We ran HSE on S on N's site next to Zn on Al's site in wurtzite AlN (space group P63mc) (charge +1, spin 1/2, about Cs symmetry, nucleus: Al with 4 N at 1.89 Å, 2.87 Å from the atom with the most spin) (remark: the isotropic part lacks core polarization) and found that its a_iso(²⁷Al) is 6.83 MHz and its ²⁷Al anisotropic hyperfine constant b (A∥ = a + 2b) is 0.40 MHz.

When europium-doped ZrO2 in the polar Pca2_1 phase, Eu on 6.25% of cation sites with compensating V_O on 1.56% of O sites (σ = 0, Zr30Eu2O63 SQS (one configuration), homogeneous P reversal through Pbcm, O anions traversing the metal planes) is calculated with r²SCAN+rVV10 (remark: this method missed its lab check; real films switch at far lower fields), the intrinsic coercive field from max. dE/dP along the path, forward switching is 15.2 MV/cm and the ideal coercive field from the steepest point of the switching energy profile, backward is 13.6 MV/cm.

When the reaction O-H* + Ni(EtCp)2 → O-Ni(EtCp)* + EtCpH (first ligand exchange) on α-cristobalite SiO2(101) with 4.9 single Si-OH groups per nm² (surface cell area 1.63 nm²) is calculated with rev-vdW-DF2//r²SCAN+rVV10 (remark: r2SCAN+rVV10 missed its lab check on barriers; a higher saddle may lie on the way), the energy barrier measured from the adsorbed state is 0.94 eV, the relative energy of the transition state (zero = separated reactants) is 0.21 eV, the activation energy of the reverse reaction starting from the adsorbed products is 0.47 eV and the effective energy barrier including the desorption step (largest climb from any state to any later state) is 1.01 eV.

We ran r²SCAN ΔSCF on r²SCAN+rVV10 geometries on a Cl atom (bonded to 2 Ir of the surface) of the adsorbed product of the step MoCl4* → MoCl3* + Cl* (earlier: MoCl5 dissociates at its bond to Cl) on bare Ir(111) surface (adsorbate coverage of 0.98 per nm²) (remark: its lab check passed, but had no case like this; the product may have lower forms) and found that its Cl 2p3/2 binding energy (referenced to the Fermi level, calibrated to one measured line) is 198.08 eV.

We ran r²SCAN on a Ge vacancy near the interface of SiO2 on Ge(001) (0.8 Å into the Ge from interface 1, at a site bonded to 2 Ge + 2 O, Fermi level at the VBM of Ge, against Ge) (remark: one site in one model; includes a wider rearrangement of the stack; the carrier is trapped on other atoms nearby; not converged with the cell's size; not checked against measurements) and found that its formation energy for a defect charge of -1 is 2.32 eV.

When the transition state in the aqueous cleavage of the Ga-O bond of Ga(OH)2(H2O)-OZn(OH)(H2O)2 (a cluster model of an oxide of In, Ga, Zn or Sn, such as IGZO or ITO) by H3PO4 (3 further explicit waters, etchant at 1 mol/L, direct path with no adduct; at this point: Ga-O forms, Ga-O breaks and H transfer) is calculated with ωB97M-V/SMD//B3LYP-D4, the Ga–O(leaving group) Wiberg bond index is 0.38, the IAO partial charge of the central Ga is 1.27 e, the intrinsic atomic orbital (IAO) charge of the departing oxygen is -0.82 e and the bond order (Wiberg) of the nascent Ga–O bond is 0.36.

We ran HSE on Nb on Mg's site in MgO (space group Fm-3m) (charge +1, spin 1, about D4h symmetry, nucleus: Nb with 6 O at 2.11 to 2.18 Å, part of the defect and with the most spin) (remark: transition-metal guests' couplings missed their lab check; much of the isotropic part may be the PAW potential's error; the PAW potential put a test molecule's isotropic part far off; the orbital term is left out, and may be large) and found that its ⁹³Nb principal hyperfine coupling constant of smallest magnitude is -154 MHz, its ⁹³Nb principal hyperfine coupling constant of intermediate magnitude is -300 MHz, its largest-magnitude ⁹³Nb A-tensor eigenvalue is -300 MHz and its A_iso,core(⁹³Nb) is -43.5 MHz.

We ran harmonic transition-state theory on rev-vdW-DF2 on the reaction AlI3* → AlI2* + I* on Al-terminated θ-CuAl2(001) precovered with 1.1 iPr-amd per nm² (1.83 nm² cell, iPr-amd: N,N'-diisopropylacetamidinate) (remark: this method missed its lab check on clean surfaces' barriers; the surface itself rearranges; the layer rearranges into a higher form than its reference, and a lower one may exist; may be too fast, as any rise to the separated fragments isn't counted) and found that its log10 of the forward rate constant in s⁻¹ at 200 °C is 10.2, its log10 of the forward rate constant in s⁻¹ at 300 °C is 10.6, its log10 of the forward rate constant in s⁻¹ at 400 °C is 10.9 and its log₁₀ of the reaction probability per gas-surface collision at 300 °C, without blocking by the layer is 0.0.